{"compound": "monoclinic hafnium(IV) oxide", "space_group": "#14", "system": "sulfur incorporated on the oxygen sublattice next to sulfur incorporated on the oxygen sublattice, charge -1, spin 1/2, on the O site with 3 Hf at a mean 2.08 Å and the O site with 3 Hf at a mean 2.08 Å, about C1 symmetry, nucleus: S with 4 Hf at 2.40 to 3.09 Å and 1 O at 2.72 Å, part of the defect, 2.41 Å from the atom with the most spin", "method": "DD-PBE0 on HSE06 geometries", "quadrupole coupling eQVzz/h of ³³S [MHz]": -6.52, "net spin on the atom (in its Voronoi cell) [electrons]": 0.013}